DFT results

crystal, symmetry, functional, average κ_L at 300 K [W/(m·K)], lattice thermal conductivity perpendicular to the c axis at 300 K [W/(m·K)], directionally averaged lattice thermal conductivity at 300 K without isotope scattering [W/(m·K)]
In2Al3N5, I-4m2, PET-OMAD-S (machine-learned potential), 78.20, 97.60, 78.73